Crystal, System, Functional, Remark, Passivation reaction energy (negative if exothermic) exchanging atoms with orthorhombic S8 and H2 molecules (Fermi level at mid-gap of Si0.5Ge0.5) [eV], "Passivation reaction energy (negative if exothermic) from H2S, releasing 1/2 H2 (Fermi level at mid-gap of Si0.5Ge0.5) [eV]"
"Si dangling bond (backed by one Ge, one O and one Si) with added SH near the interface of HfO2/SiO2 on Si0.5Ge0.5(001) strained to Si", "0.6 Å into the Si0.5Ge0.5 from interface 1, the upper (001) face of Si0.5Ge0.5 against SiO2", r2SCAN meta-GGA, "one site in one model; the site was built around H, so may be tight; a lower structure may be missing; not checked against measurements", -1.46, -1.18